Computed values

When the reaction GeH4(g) + Cl* → H* + GeH3Cl(g) (exchange with a surface group; the two bonds swap partners) at a surface Si atom on Cl/Si(001)-(2×1) with one subsurface P atom under the active site (2.36 nm² cell) is calculated with rev-vdW-DF2//r2SCAN+rVV10 (remark: not checked against measurements; a lower path may exist), the Ea from the adsorbed state is 1.36 eV, the transition-state energy relative to the separated reactants is 1.23 eV and the energy barrier of the reverse surface reaction, from adsorbed products is 0.85 eV.